Simulation summary

1. K2NaGeOF5 [I4mm], +0.75% biaxial strain in the (110) plane: hybrid DFT (HSE06) strain normal to the (110) plane -0.421 %
2. ScGeBiTe4, sheet, +0.75% biaxial strain in its plane: DFT (LDA) (remark: doubtful) electron affinity 5.06 eV
3. ordered Ba0.75Ca0.25Te0.5Se0.5 [#46]: AM05 mean electron effective mass 0.35 m_e
4. AuHf4C2As [#187]: vdW-DF-cx density of states within about 0.2 eV of the Fermi level 0.444 states/eV per atom
5. ordered Zr0.5Ti0.5Si0.75Ge0.25Te [#42]: DFT (PBEsol) lattice constant a 7.295 Å, lattice constant b 7.298 Å, lattice constant c 17.89 Å, density 6.593 g/cm³, mean distance to the nearest neighbour 2.718 Å
6. Cu2Mn [#63]: DFT (r2SCAN) volume 12.6 Å³/atom
7. TiSc2O5 [#63]: MACE-MPA-0 (machine-learned potential) formation energy -3.53 eV/atom
8. TiFeLaBaO6 [#82]: PBEsol+DMFT (remark: not the ground state) largest lasting moment of a d shell in the paramagnet 4.665 μB, largest instantaneous moment of a d shell 4.697 μB
9. CBrN [Imm2]: r2SCAN+D4 volume 24.4 Å³/atom
10. Pb2SnCdTe4 [R-3m]: DFT (r2SCAN) formation energy -0.42 eV/atom
11. ZnSnS2 [#186]: GW (G0W0 from r2SCAN) calculated smallest direct gap 2.180 eV
12. BiGaCd2O6 [#146]: DFT (r2SCAN) lowest optical phonon at the zone centre (negative if imaginary) 95.76 cm⁻¹
13. C8H24Cl2AuN4O8 [P-1]: TM density of states within about 0.4 eV of the Fermi level 0.060 states/eV per atom
14. OsPbF6 [#148]: DFT (PBEsol) (remark: doubtful) lattice constant c 7.090 Å
15. Al7Cu5 [#38]: HSE12 calculated band gap 0.00 eV
16. Bi2TeO6 [Aea2]: SevenNet-l3i5 (machine-learned potential) volume 14.1 Å³/atom